Q: What does PET-OMAD-S (machine-learned potential) give for W2S5O [I4/mmm]?
A: The bulk modulus is 117 GPa.

Q: What does PBEsol give for substitutional Li in hcp Al (on 1 of 36 sublattice sites)?
A: The substitution energy is -0.28 eV.

Task: estimate the r²SCAN result for the neutral C interstitial in Fe₇B₃ [#186] (Fe-rich case, periodic cell with 40 atoms).
Answer: formation energy 1.36 eV

Q: What does HSE06 give for BaMg₂AuZn [#107]?
A: The computed band gap is 0.00 eV.